Calculated properties

hybrid DFT (HSE06) run on Lu4O3STe3 (space group C2) finished: calculated bandgap energy = 1.11 eV
mBEEF run on HfTaSe4 (space group P-3m1), neutral Ta-on-Hf antisite, 36-atom cell finished: electronic density of states near the Fermi level (within about 0.4 eV) = 0.398 states/eV per atom
DD-RSH-CAM run on ordered In0.25Ga0.75S (space group R3m) finished: calculated widest DOS gap near the Fermi level E_F = 2.540 eV, calculated occupied-unoccupied gap = 2.540 eV
DFT (PBEsol) run on Fe8Al3 (space group R-3m) (remark: without LO-TO splitting) finished: highest-frequency Γ mode without LO–TO splitting = 400 cm^-1
DFT (r2SCAN) run on Cs2TlAs (space group P21/m), (010) surface, 7.5 Å film finished: surface energy σ = 0.21 J/m²
DFT (LDA) run on Mo2Se8VW (space group Pmm2), neutral hydrogen interstitial defect (H_{i}), 24-atom cell, from the pure elements (remark: doubtful: it includes the strain energy of another functional's geometry) finished: formation enthalpy = -0.48 eV
hybrid DFT (HSE06) run on Co5Ni2Rh(100) (space group Pmmn), 6.0 Å film (remark: doubtful: the cells may be in different spin or electronic states, so their differences needn't come from the stated change) finished: magnetization M = 1.55 μ_B/atom
DFT (PBEsol) run on In3NiRh2Y3(10-10) (space group P-62m), 6.4 Å film finished: surface energy σ = 1.49 J/m²
rev-vdW-DF2 run on HfSe3 (space group P2_1/m), substitutional silver impurity at the selenium site (AgSe) (site 2 of 3), 1 in 24 finished: calculated occupied-unoccupied gap = 0.000 eV
AM05 run on Ca2MnO6Sb (space group C2/m), neutral missing antimony atom (VSb), 40-atom cell (remark: not the ground state) finished: net spin magnetisation per cell = 11 μB, largest single-site spin moment (m_max) = 2.602 μB
r²SCAN+SOC run on La3InSn3 (space group P-1), neutral La vacancy (8-fold site), 28-atom cell, from the pure elements (remark: doubtful: it includes the strain energy of another functional's geometry) finished: formation enthalpy = 2.91 eV
DFT (PBEsol) run on CaCuO2 (space group Cmmm), neutral missing calcium atom (VCa), 32-atom cell finished: electronic density of states near the Fermi level (within about 0.4 eV) = 0.628 states/eV per atom